hexagonal GaPdGd in P-62m, no. 189 by PBEsol+SOC => near-Fermi-level density of states (DOS, window half-width ≈ 0.2 eV) 0.718 states/eV per atom, maximum spin magnetic moment on a single atom 6.763 μ_B, maximum absolute local orbital moment 0.049 μ_B
tetragonal TaNiF6 in P4/mmm, no. 123, P4/mmm site ordering, fraction of unlike pairs = 33% by HSEsol (remark: doubtful: it includes the strain energy of another functional's geometry) => configurational energy (Fm-3m ordering taken as zero) 213.9 meV atom⁻¹